DFT results

Q: What does r²SCAN+rVV10 give for CsAcSnS₄ (cesium actinium tin sulfide) (P2₁/m)?
A: The energy separation between the two highest valence bands is 0.22 eV.

Q: What does r²SCAN+U shifted to the HSE06 gap give for Li₆FeO₄ (lithium iron oxide) (P4₂/nmc)?
A: The n∞ is 1.74, the electronic dielectric constant is 3.01, the refractive index at 589 nm is 1.77, the static electronic birefringence is 0.016, the Δn at 589 nm is 0.025 and the Abbe number Vd is 29.

Q: What does r2SCAN give for MgPuN2 (C2/m)?
A: The largest local spin moment inside an integration sphere is 3.58 μB.

Task: estimate the r2SCAN result for CdScNpO₆ (cadmium scandium neptunium oxide) (P-31c).
Answer: calculated smallest direct band-gap energy Eg,dir 1.27 eV and calculated band gap with SOC 1.00 eV